Calculated properties

When ScSbSe3 (R3m) is calculated with optB86b-vdW, the atomic volume is 25.4 Å3/atom.